Calculated properties

At the GGA-PBEsol level, HfZrTi2O8 (Cm, no. 8) shows a theoretical band gap of 3.37 eV. Experimentally, PtGe (phase not stated) has a band gap of 0 eV (a metal, no gap). At the BLYP level, platinum monogermanide (PtGe) (P213, no. 198) shows a theoretical band gap of 0.00 eV. At the HSE06@PBE level, ordered Ge1.5Si1.5N4 (C2, no. 5) (+1.2% equibiaxial strain in (010)) shows a theoretical band gap of 4.08 eV. At the r²SCAN level, YScGa4N6 (Cm, no. 8) (+1.6% equibiaxial strain in (100)) shows a theoretical band gap of 2.92 eV.